Computed values

| crystal | space group | system | theory | remark | result |
|---|---|---|---|---|---|
| SiCl₂CH₃* → SiClCH₃* + Cl* on the Mo/Si-terminated (110) surface of tetragonal MoSi₂ | - | - | RPBE//rev-vdW-DF2 | the top lies below the separated reactants or products | barrier height from the adsorbed reactant to the transition state -0.05 eV |
| a-InZnO (In:Zn = 1:3) | - | Zn atom (bonded to 3 O and 1 H; to 4 O without the defect; 1.84 Å from the defect) at an O vacancy holding one H (charge +1; as H on metal; the missing O was bonded to 2 In and 2 Zn; nearest metals Zn at 1.9 Å, Zn at 2.2 Å, In at 2.4 Å, In at 2.4 Å and Zn at 3.1 Å) | HSE06 on r2SCAN geometries | such values missed their lab check; a learned potential made the glass; the sign means little, as η is near 1 | ⁶⁷Zn quadrupole coupling constant (C_Q) 22.4 MHz |
| titanium disilicide | Fddd, #70 | free-standing (111) nanofilm (thickness 0.87 nm), with a the shortest axis and c the longest, 14 atomic layers, both faces Si-terminated and cut 0.28 Å above the next Si layer, with 4.4 O atoms/nm² adsorbed in an ordered layer on the top face, 300 K, current along [1-10] | RPBE on rescaled r2SCAN geometries | not checked against measurements; partly reconstructed from the ideal cut | width-normalized ballistic conductance 4.33 G₀/nm; ballistic conductance per unit area 0.383 ×10¹⁵ S/m²; per-area ballistic conductance ratio (G/A)/(G/A)_bulk 0.624; conductivity relative to bulk at the same constant relaxation time 0.302 |
| chlorine-covered germanium (001) 2×1 surface | - | reaction SiH2(g) + Cl* → SiH2Cl* (insertion in a surface bond) at a surface Ge atom, 2.56 nm² cell | HSE06-D3(BJ)//r2SCAN+rVV10 with a ωB97M-V cluster correction | not checked against measurements; a structure isn't fully relaxed; other bonds change too | reaction energy ΔE, separated reactants → product -3.15 eV |
| a-InGaO (In:Ga = 1:2) | - | O atom (bonded to 3 Ga at 1.78 to 1.94 Å), defect-free, quenched sample 3 | r²SCAN | such values missed their lab check; a learned potential made the glass | ¹⁷O C_Q 5.05 MHz; quadrupole asymmetry parameter η 0.74 |
| precursor complex in the gas-phase ligand metathesis of NbH₃Cl₂ with BH₃ giving NbH₄Cl and BH₂Cl | - | singlet | ωB97M-V//ωB97X-D3(BJ) | not checked against measurements | H(298 K) − ΣH(free reactants, 298 K) -163.7 kJ mol⁻¹ |
| O interstitial (O_i) near the interface, o-Hf₀.₅Zr₀.₅O₂(100) on a-SiO₂ | - | 0.8 Å into the amorphous SiO2 from interface 2, bonded to 1 O + 1 Si at charge +2, bonded to 1 Hf + 2 Si at charge -2 | HSE | one site in one model; includes a wider rearrangement of the stack; its rebonding leaves an atom further out short of a bond; this method missed its lab check | effective U for charge state +1 0.15 eV |
| an O vacancy near the interface of amorphous ZrO2 on amorphous SiO2 | - | 1.3 Å into the amorphous ZrO2 from interface 2, at a site bonded to 3 Zr, Fermi level at the VBM of amorphous ZrO2, against O2 molecules | HSE | one site in one model; not checked against measurements | formation energy, charge state +1 1.60 eV; formation energy, charge state 0 5.40 eV |
| indium arsenide | F4̄3m, #216 | under a constant hydrostatic pressure of 8 GPa, in tension along [111], other stresses relaxed, stress and strain counted from the hydrostatic state | GGA-PBEsol | - | true stress σ at a tensile strain of 15% 14.6 GPa; true stress σ at a tensile strain of 17.5% 15.9 GPa; true stress σ at a tensile strain of 20% 16.6 GPa; true stress σ at a tensile strain of 21.6% 16.8 GPa; true stress σ at a tensile strain of 22.5% 16.8 GPa; true stress σ at a tensile strain of 23.8% 16.4 GPa |
| PbF₂ in its bulk form | Fm-3m | etch reaction PbF2(s) + HBr(g) → PbFBr(g) + HF(g) | HSE06-D3(BJ)//r2SCAN+rVV10 | only r2SCAN+rVV10 has a lab check's verdict | net reaction energy per atom removed 1.78 eV |
| pristine (111) facet of Rh | - | ordered monolayer of the carboxylic acid C12H25NO2 (R-COOH → RCOO* + ½ H2, R = 11-aminoundecyl), 4.02 molecules per nm², 1 per cell | BEEF-vdW on rev-vdW-DF2 geometries | not checked against measurements | monolayer formation energy per molecule from the uncoated substrate and the vapor (negative values favorable) -1.37 eV; bare-substrate work function 5.36 eV |
| Cl elimination from adsorbed SiCl₄ to adsorbed SiCl₃ on Si-terminated Mo₃Si(110) already carrying 4.4 Cl/nm² | - | 1.35 nm² cell | harmonic transition-state theory on rev-vdW-DF2 | this method missed its lab check on clean surfaces' barriers; DFT didn't follow the whole path | log10 of the forward rate coefficient in s⁻¹ at 200 °C 9.4; log10 of the forward rate coefficient in s⁻¹ at 300 °C 9.9; log10 of the forward rate coefficient in s⁻¹ at 400 °C 10.2; log10 of the reverse rate constant in s⁻¹ at 300 °C, per site at unit coverages -1.5 |
| reactant complex of the gas-phase protolysis MgCp2 + CH3OH → Mg(CH3O)Cp + CpH | - | singlet | ωB97X-D3(BJ) | - | entropy minus the summed entropies of the isolated reactants, all at 1 bar and 298 K -139.3 J/(mol K); Hirshfeld fragment charge (first reactant) -0.12 e |
| W(CH₃)₆* on Si-terminated tetragonal WSi₂(112) with W* preadsorbed at 18.5 nm⁻² | - | 1.24 nm² cell | r2SCAN+rVV10//rev-vdW-DF2 | the same calculation in rev-vdW-DF2 missed its lab check on clean surfaces; an adsorbed state may be short-lived; it may split as it lands; the layer is metastable | adsorption energy E_ads (negative = bound) -4.90 eV |
| AlF₃* on Al/Ru-terminated RuAl(110) | - | - | rev-vdW-DF2 | - | shortest interfacial Al–Ru bond, adsorbate Al to surface Ru 2.55 Å; d_min(Al_ads-Al_surf) 2.80 Å; shortest interfacial F–Al bond, adsorbate F to surface Al 1.94 Å; shortest interfacial F–Ru bond, adsorbate F to surface Ru 2.32 Å; d_max(Al-F) within the adsorbate 1.81 Å |
| a-GaZnO (Ga:Zn = 1:1) | - | O atom (bonded to 2 Ga and 2 Zn; to 3 Ga and 1 Zn without the defect; 1.51 Å from the defect) at an O vacancy holding one H (charge +1; as H on metal; the missing O was bonded to 1 Ga and 3 Zn; nearest metals Zn at 2.0 Å, Zn at 2.0 Å, Ga at 2.1 Å, Zn at 2.1 Å and Ga at 3.2 Å) | r²SCAN | not checked against measurements; a learned potential made the glass; without the cell's charged background, about 0.2 eV higher per unit of positive charge; with the core hole its sign may differ | ΔE_B(O 1s, initial state) with respect to the pristine-film O average 0.21 eV; ΔE_B(O 1s, initial state) with respect to the same site in the defect-free cell 0.09 eV |
| Mo-doped 2H-WSe₂ (P63/mmc) with 4.17% of W sites substituted (6.7×10²⁰ cm⁻³) | - | bulk layered crystal, periodic array of neutral dopants, at the undoped r2SCAN+rVV10 lattice, no spin-orbit coupling | HSE06 on r2SCAN+rVV10 geometries | not checked against measurements | impurity scattering potential for electrons (rms matrix element times cell volume) at q = 0.64 Å⁻¹ and 0.01 eV from the conduction band edge 9 eV Å³ |
| supported Sb_4 cluster on θ-TaN(0001) terminated by a complete NH layer at the next N positions | - | lowest form found, unreacted with the surface | GGA-PBEsol | the same calculation in r2SCAN+rVV10 missed its lab check; an idealized termination | per-atom dissociation energy of the supported cluster into isolated adatoms 1.78 eV; dissociation energy for loss of one atom as an isolated adatom 3.13 eV; E_b/n relative to isolated gas-phase atoms (positive = bound) 2.69 eV; energy required to break up into separate 2- and 2-atom clusters on the surface 3.09 eV |
| clean β-Ga₂O₃ (010) surface | - | ordered monolayer of the carboxylic acid C9H18O2 (R-COOH → RCOO* + H*, R = octyl, H* on a surface anion), 2.91 molecules per nm², 2 per cell | optB88-vdW on rev-vdW-DF2 geometries | this kind of calculation missed its lab check; such changes were mostly too negative | change in work function after coating, taken as the vacuum-level step with band bending neglected -1.54 eV |
| homogeneous gas reaction in which Ti(CH₃)₃Cl and Al(CH₃)₃ swap ligands to yield Ti(CH₃)₄ and Al(CH₃)₂Cl | - | - | r2SCAN-D4//ωB97X-D3(BJ) | not checked against measurements | ΔH of reaction at 298 K 32.2 kJ mol⁻¹ |
| an extra Al atom in amorphous Al2SiO5 | - | charge 0, mean over cells' lowest sites | r²SCAN | a learned potential made the glass; charge or spin leaves the guest in some cells | q_Bader(Al) 2.35 e |
| Cr at the coincidence interface of Ir(111) with O-terminated α-quartz SiO2(0001) | - | one solute atom per 0.83 nm², matched at 13:4 surface cells, rotated by 13.9°, SiO2 strained by -0.4% and -0.4% | r²SCAN | this method missed its lab check; an idealized interface, with no sites tried inside the SiO2; the partner has distorted; the fracture surfaces are metastable; the bare oxygen-rich face may have a lower form | change in Griffith work of interfacial separation per solute atom (Rice-Wang, negative if embrittling), solute on the iridium fracture surface 1.52 eV; change in work of separation per unit area (solute on the Ir fracture surface) 0.29 J/m^2 |
| ZnSe (F-43m) with a substitutional arsenic concentration of 1.4×10²¹ cm⁻³ (6.25% of the selenium sublattice) | - | periodic array of neutral dopants, at the undoped r2SCAN lattice, no spin-orbit coupling | TASK on r2SCAN geometries | not checked against measurements | shift of the lowest VBM sublevel (doped − undoped) -0.480 eV; spectral weight carried by the lowest component of the split valence band maximum 19 %; doping-induced shift of the second-lowest sublevel of the split valence band edge 0.314 eV; spectral weight of the second-lowest VBM-derived level 80 % |
| stibnite antimony trisulfide | - | Mn dopant on a Sb site, on the 4c site with 5 S neighbours at a mean 2.70 Å | HSE | this charge state isn't settled | minimum Mn–S interatomic distance in charge state 0 2.40 Å; off-centre displacement of the Mn atom at charge 0 0.45 Å; minimum Mn–S interatomic distance in charge state -1 2.45 Å; off-centre displacement of the Mn atom at charge -1 0.35 Å; minimum Mn–S interatomic distance in charge state -3 2.44 Å; off-centre displacement of the Mn atom at charge -3 0.07 Å |